r2SCAN+rVV10//rev-vdW-DF2 run on CH3C adsorbates on η2-CuAl(001) with Al/Cu termination, b < c < a axis convention, surface cell area 1.23 nm² (remark: not checked against measurements; the surface itself rearranges; at best metastable in rev-vdW-DF2) finished: mean formation energy per adsorbate (9.7 per nm², against CH4(g) and H2(g)) = 3.07 eV